DFT results

Calculations on RhNi2Ag3 [P4/mmm] (on the lattice of RhNi2Zn3) with r2SCAN yield a lowest optical phonon at the zone centre (negative if imaginary) of 127.6 cm⁻¹.
With HSE06, we obtain for TiCo<sub>2</sub>Si [Fm-3m, #225] a lowest optical phonon at the zone centre (negative if imaginary) of 250.3 cm⁻¹.
With PET-MAD-S 1.6 (machine-learned potential), we obtain for LuTaO4 [P2/c] (+1.6% uniaxial strain along [010]) a lowest optical phonon at the zone centre (negative if imaginary) of 89.82 cm⁻¹.
With HSE06, we obtain for D022 MoNi<sub>3</sub> a lowest optical phonon at the zone centre (negative if imaginary) of 192.3 cm⁻¹.
Calculations on Ba<sub>2</sub>LaNbO<sub>6</sub> [C2/m, #12] (+2% uniaxial strain along [100]) with PET-MAD-S 1.6 (machine-learned potential) yield a lowest optical phonon at the zone centre (negative if imaginary) of 39.38 cm⁻¹.
With PBEsol, we obtain for Co<sub>4</sub>Ni [Immm, #71] a lowest optical phonon at the zone centre (negative if imaginary) of 122.6 cm⁻¹.
Calculations on In<sub>4</sub>NAs<sub>2</sub>Sb [I-42m, #121] (at 0.5 GPa) with LDA yield a lowest optical phonon at the zone centre (negative if imaginary) of 49.35 cm⁻¹.
With HSEsol, we obtain for PtTe2 [P-3m1] a lowest optical phonon at the zone centre (negative if imaginary) of 116.9 cm⁻¹.
Calculations on RbGaC<sub>2</sub>O<sub>6</sub> [R-3, #148] (on the lattice of RbAlC2O6) with r²SCAN+D3(BJ) yield a lowest optical phonon at the zone centre (negative if imaginary) of 92.52 cm⁻¹, a mean electronic relative permittivity of 2.669, a long-wavelength refractive index (mean over directions) of 1.634 and a birefringence (extraordinary less ordinary index) of -0.189.
Calculations on TaW<sub>2</sub>S<sub>4</sub> [C2/m, #12] with PET-OMat-S (machine-learned potential) yield a lowest optical phonon at the zone centre (negative if imaginary) of 111.4 cm⁻¹.
With GFN1-xTB (tight binding), we obtain for ordered In<sub>0.8</sub>Al<sub>0.2</sub>P<sub>0.8</sub>Sb<sub>0.2</sub> [R3m, #160] a lowest optical phonon at the zone centre (negative if imaginary) of -28.67 cm⁻¹.
With PBEsol, we obtain for Ru3Si2 [P-3m1] a lowest optical phonon at the zone centre (negative if imaginary) of 111.2 cm⁻¹, a resistivity from phonons at 300 K (in the basal plane) of 22.09 μΩ cm, a resistivity from phonons at 300 K (along c) of 30.40 μΩ cm, an electron-phonon coupling constant λ of 0.841 and an electrons' mean free path at 300 K of 2.696 nm.
With PBEsol, we obtain for CaSnO3 [R-3] (+2% biaxial strain in the (0001) plane) a lowest optical phonon at the zone centre (negative if imaginary) of 149.3 cm⁻¹, a mean electronic relative permittivity of 4.013, a long-wavelength refractive index (mean over directions) of 2.003 and a birefringence (extraordinary less ordinary index) of -0.124.
With PBEsol, we obtain for Ti2Mg [I4/mmm] a lowest optical phonon at the zone centre (negative if imaginary) of 150.4 cm⁻¹.
Calculations on 1T-HfSe<sub>2</sub> [P-3m1, #164] (-2.4% uniaxial strain along [11-20], other dimensions held) with PET-OMAD-S+D3(BJ) (machine-learned potential) yield a lowest optical phonon at the zone centre (negative if imaginary) of 109.0 cm⁻¹.
With CHGNet 0.3.0 (machine-learned potential), we obtain for GeCu<sub>2</sub>O<sub>4</sub> [Fddd, #70] (+1% biaxial strain in the (110) plane) a lowest optical phonon at the zone centre (negative if imaginary) of 67.94 cm⁻¹.